First-principles data

rhombohedral InF3 (space group R-3c, rhombohedral), biaxially strained by +1.5% in the (0001) plane
functional: optB88-vdW
calculated smallest direct gap: 3.913 eV
lab value: unstrained InF3 (R-3c): band gap = 8.2 eV

tetragonal HgGdAsO (space group P4/nmm, tetragonal)
functional: DFT-PBEsol
remark: doubtful: the gap is so narrow that the bands may be inverted
mean electron effective mass: 0.09 electron masses

ε-Ti2N (space group P4_2/mnm, tetragonal), biaxially strained by -1.2% in the (100) plane
functional: PET-OMAD-S (machine-learned potential)
energy relative to the unstrained cell: -2.740 meV/atom
mean in-plane stress, positive in tension: -2.931 GPa

tetragonal Sc2YLaO6 (space group P4/mmm, tetragonal)
functional: ωB97X
calculated band gap: 8.87 eV

FeSbTe (space group P21/c)
functional: HSEsol
calculated smallest direct gap: 1.061 eV

KMgBiF6 (space group P312), at 3 GPa
functional: hybrid DFT (HSE06)
calculated smallest direct gap: 5.958 eV
hole mass (harmonic mean over directions): 4.541 m_e

orthorhombic SiH3Cl (space group Cmc2_1, orthorhombic), P = 1 GPa
functional: DD-RSH-CAM
calculated band gap: 8.78 eV

Sr3MgFe2O9 (space group P-3m1), -3% biaxial strain in the (0001) plane
functional: hybrid DFT (HSE06)
net magnetic moment: 0.00 μB per atom

tetragonal Co3MoTi4 (space group P4/mmm, tetragonal)
functional: DFT (r2SCAN)
formation energy: -0.24 eV per atom

MnTaMoIr (space group P-43m)
functional: DFT-PBEsol
net magnetic moment: 0.74 μB per atom

orthorhombic GaInPd4Nb2 (space group Pmmm, orthorhombic)
functional: hybrid DFT (HSE06)
calculated band gap: 0.00 eV

YCrNi6 (space group P4/mmm)
functional: PET-OMat-S (machine-learned potential)
volume: 12.6 Å³ per atom

monoclinic Si (space group C2/m, monoclinic)
functional: DFT-PBEsol
calculated smallest direct gap: 0.535 eV
lab value: Si (phase not stated): smallest direct gap = 3.4 eV (4.2 K, at the Γ point)

trigonal Pt2HfSe5Te (space group P3m1, trigonal), biaxially strained by +0.75% in the (0001) plane
functional: HSE12s+SOC
density of states within about 0.2 eV of the Fermi level: 0.069 states/eV per atom

orthorhombic InPd2RuMg3Ge2 (space group Amm2, orthorhombic)
functional: DFT (r2SCAN)
bulk modulus: 105 GPa

cubic perovskite BiBaO3, P = 4 GPa
functional: OFR2
reflectance at 589 nm: 3.237 %
refractive index at 589 nm: 1.428
extinction coefficient at 589 nm: 0.089
refractive index at 193 nm: 2.333
extinction coefficient at 193 nm: 1.097